With r2SCAN+rVV10, we obtain for a C atom (bonded to F, and to 3 Ru of the surface) of intact adsorbed CF on Ru(0001)-p(2×2)-O (θ = 1/4, hcp sites) (coverage 0.99 per nm²) (remark: at best metastable, as a reacted form is lower) a bond length C-F of 1.32 Å, a bond length C-Ru (to the surface) of 2.00 Å and a height above the adsorbate-free surface's top heavy atom of 0.1 Å.